DFT results

Compound; Space group; Functional; Result
Ga2Pd6B; Fm-3m, cubic; r2SCAN; "interband ε2 (0.5 eV) 14; interband ε2 (0.75 eV) 11; interband ε2 (1 eV) 20; interband ε2 (1.25 eV) 49; interband ε2 (1.5 eV) 53; interband ε2 (2 eV) 26"
AlRu2P; Cmcm, orthorhombic; r2SCAN; "interband ε2 (0.5 eV) 32; interband ε2 (0.75 eV) 28; interband ε2 (1 eV) 20; interband ε2 (1.25 eV) 17; interband ε2 (1.5 eV) 18; interband ε2 (2 eV) 17"
Ta2Am2O7; Fd-3m, cubic; r2SCAN; "interband ε2 (0.5 eV) 11; interband ε2 (0.75 eV) 11; interband ε2 (1 eV) 9.4; interband ε2 (1.25 eV) 4.2; interband ε2 (1.5 eV) 3.1; interband ε2 (2 eV) 0.84"
IrRhMoV; Pmmm, orthorhombic; r2SCAN; "interband ε2 (3 eV) 28; interband ε2 (5 eV) 10"